DFT results

r²SCAN on PBEsol geometries run on titanium nitride (TiN) [Fm-3m, no. 225], random substitution of titanium by copper, 12.0 per 100 lattice sites, or 24% of the Ti sites finished: rough share of the projected density of states at the Fermi level (on Ti) = 70 %, rough share of the projected density of states at the Fermi level (on N) = 15 %, rough share of the projected density of states at the Fermi level (on Cu) = 15 %